Calculated properties

## Rb₂LiAlF₆ (Fm3̄m)
an optimally tuned hybrid (PBE-based) results
optimally tuned short-range exact-exchange fraction: 45.2 %
quadratic spread of the Wannier function used to tune the functional: 0.89 Å²

## ScHf2TiN5 (Cm)
an optimally tuned hybrid (PBE-based) results
optimally tuned short-range exact-exchange fraction: 13.5 %
quadratic spread of the Wannier function used to tune the functional: 1.89 Å²

## chalcopyrite silver aluminum selenide
an optimally tuned hybrid (PBE-based) results
optimally tuned short-range exact-exchange fraction: 35.6 %
quadratic spread of the Wannier function used to tune the functional: 2.39 Å²

## Ba2LuNbO6 (Fm-3m)
an optimally tuned hybrid (PBE-based) results
optimally tuned short-range exact-exchange fraction: 22.7 %
quadratic spread of the Wannier function used to tune the functional: 1.49 Å²

## AgRhP₂Se₆ (P3̄1c)
an optimally tuned hybrid (PBE-based) results
optimally tuned short-range exact-exchange fraction: 28.6 %
quadratic spread of the Wannier function used to tune the functional: 2.59 Å²

## LiSrSb (Pnma)
an optimally tuned hybrid (PBE-based) results
optimally tuned short-range exact-exchange fraction: 32.1 %
quadratic spread of the Wannier function used to tune the functional: 4.18 Å²

## Na₂PbI₄ (I4/mmm)
an optimally tuned hybrid (PBE-based) results
optimally tuned short-range exact-exchange fraction: 43.7 %
quadratic spread of the Wannier function used to tune the functional: 2.35 Å²

## RbAs (P2₁2₁2₁)
an optimally tuned hybrid (PBE-based) results
optimally tuned short-range exact-exchange fraction: 26.0 %
quadratic spread of the Wannier function used to tune the functional: 6.65 Å²

## KAgSe (P4/nmm)
an optimally tuned hybrid (PBE-based) results
optimally tuned short-range exact-exchange fraction: 31.5 %
quadratic spread of the Wannier function used to tune the functional: 2.56 Å²

## Tl₂BrCl (Fm3̄m)
an optimally tuned hybrid (PBE-based) results
optimally tuned short-range exact-exchange fraction: 36.4 %
quadratic spread of the Wannier function used to tune the functional: 2.70 Å²

## K₃Ca₂Y₃Se₈ (Pm)
an optimally tuned hybrid (PBE-based) results
optimally tuned short-range exact-exchange fraction: 43.1 %
quadratic spread of the Wannier function used to tune the functional: 2.40 Å²

## LaTh₂O₄N (R3m)
an optimally tuned hybrid (PBE-based) results
optimally tuned short-range exact-exchange fraction: 14.1 %
quadratic spread of the Wannier function used to tune the functional: 6.08 Å²